Calculated properties

With TASK, we obtain for a (110)-oriented AlCr surface (space group #74) (thickness t = 11.0 Å) (remark: doubtful) an E_vac − EF of 4.21 eV.
Calculations on platinum replacing ruthenium (PtRu) (site 1 of 2) in ordered Hf₀.₅Zr₂.₅Ru₂ (space group #123) (25% Pt-doped) with r²SCAN-L yield a DOS within ~0.4 eV of EF of 0.714 states/eV per atom.
With N12, we obtain for Pt₂Te₃ (space group #166) a DOS within ~0.4 eV of EF of 0.372 states/eV per atom.
Calculations on an atomically thin sheet of ordered MoSe₀.₅Te₁.₅ (space group #12) (2-layer) with rev-vdW-DF2 yield a theoretical band gap of 0.99 eV.
With HSE06, we obtain for half-Heusler RhSbTh a theoretical Eg^dir of 1.692 eV.
Calculations on zirconium replacing tantalum (ZrTa) (site 3 of 4) in TaW (space group #2) (sublattice concentration 1/16) with PBEsol yield a DOS within ~0.4 eV of EF of 0.727 states/eV per atom.
With r²SCAN, we obtain for CdHg₂S₃ (space group #36) a hole effective mass (harmonic mean over directions) of 0.166 m₀.
With r²SCAN, we obtain for silver replacing copper (AgCu) in Cu₂SiTe₄ (space group #111) (sublattice concentration 1/8) a DOS within ~0.4 eV of EF of 0.652 states/eV per atom.